With PBEsol, we obtain for AlGa2BSb3As (space group Pm) an atomic volume of 24 A^3/atom.
With HSE06, we obtain for Nb2Pt (space group I4/mcm) an atomic volume of 18 A^3/atom.